{"compound": "orthorhombic Au3PO6", "space_group": "Cmmm, no. 65", "method": "MS-B86bl", "remark": "doubtful", "mean density of states in a window of roughly ±0.2 eV centred on EF [states/eV per atom]": 0.267}